Computed values

When Pt on Si's site next to interstitial O in diamond cubic Si (space group Fd-3m) (net spin 1 μB at charge +1 and 0 μB at charge 0) is calculated with HSE06 (remark: such barriers missed their lab check, and real ones can be far lower), the electron capture barrier from Marcus theory (initial charge state +1) is 1.82 eV, the classical barrier for hole capture at charge state 0 (configuration-coordinate diagram) is 0.00 eV and the Marcus activation energy for hole capture by the defect in charge state 0 is 0.00 eV.